DFT results

When BiLaO6Ti (#149) is calculated with SevenNet-l3i5 (machine-learned potential), the ΔE_f is -2.33 eV per atom.